Simulation summary

| compound | space group | case | functional | remark | result |
|---|---|---|---|---|---|
| β-Si3N4 | P63/m | C on Si's site next to interstitial H, net spin 0 μB at charge -1 and 1 μB at charge -2 | DFT-r2SCAN | it has rearranged away from the named sites; one charge is never the lowest (negative U); this method missed its lab check | double acceptor level (-1/-2) above E_v 4.11 eV; double acceptor level (-1/-2) below E_c 0.88 eV |
| ordered Ge0.25Si0.75 | #115 | point defect Na_Si, chemically ordered alloy, 2g lattice site, coordination shell of 2 Si and 2 Ge with mean radius 2.38 Å | DD-RSH-CAM | this method missed its lab check | donor level (+1/0) above E_v 0.20 eV; donor level (+1/0) below E_c 0.69 eV; acceptor level (0/-1) above E_v 0.72 eV; acceptor level (0/-1) below E_c 0.18 eV |